Simulation summary

Compound; Symmetry; System; Functional; V/N [Å3/atom]
La4Bi2O (lanthanum bismuth oxide); Cmcm; no spin; r2SCAN+rVV10; 30